{"compound": "amorphous InGaZnO4 of low density (5.24 g/cm³)", "system": "Ga atom (bonded to 4 O; 3.94 Å from the defect) (the lower in coupling of 2 such) at interstitial H (charge +1; as a hydroxyl; nearest metals Zn at 2.7 Å, Zn at 2.7 Å, Zn at 2.7 Å, Zn at 3.5 Å and In at 3.8 Å)", "method": "DFT (r2SCAN)", "remark": "such values missed their lab check; a learned potential made the glass", "NQCC C_Q for Ga-71 [MHz]": -30.2, "EFG asymmetry parameter η": 0.48}